First-principles data

Mo2ReS5Te in Cm | r2SCAN+D3(BJ) | volume: 19.2 Å³ per atom
Hf2Ti2Se3S5 in P1 | r2SCAN+rVV10 | volume: 22.0 Å³ per atom
K2AuCuS2 in C2/m | r2SCAN | lowest optical phonon at the zone centre (negative if imaginary): 40.29 cm⁻¹ | mean electronic relative permittivity: 4.536 | long-wavelength refractive index (mean over directions): 2.130
Ba2SeH2 in Fmmm | PBEsol | mean electronic relative permittivity: 5.447 | long-wavelength refractive index (mean over directions): 2.334
Ti4CdC2P in P-6m2 | r2SCAN+SOC | formation energy: -0.90 eV per atom
Cs4Sn3PbSb4 in P3m1, -2.4% biaxial strain in the (10-10) plane, other dimensions held | HSE06 (remark: without LO-TO splitting) | highest zone-center phonon: 171 cm⁻¹
TiNb2Mo3 in Cmm2 | vdW-DF2 | density of states within about 0.2 eV of the Fermi level: 1.111 states/eV per atom
LaCo2B2 in Fddd | PBEsol | volume: 12.5 Å³ per atom